- WHfTiO$_{6}$ (tungsten hafnium titanium oxide) (space group P1): DFT (PBEsol) mean distance from Hf to its 4 nearest neighbours 1.943 Å